low-density a-InGaZnO4 (ρ = 5.24 g/cm³), O atom (bonded to 1 Ga and 3 Zn; 3.61 Å from the defect) at interstitial H (charge -1; as H on metal; nearest metals Ga at 1.6 Å, Zn at 3.1 Å, Zn at 3.2 Å, Ga at 3.2 Å and Zn at 3.3 Å)
functional: HSE06 on r2SCAN geometries
remark: such values missed their lab check; a learned potential made the glass; usually not the lowest form at this charge
¹⁷O NMR quadrupolar coupling parameter C_Q: 2.11 MHz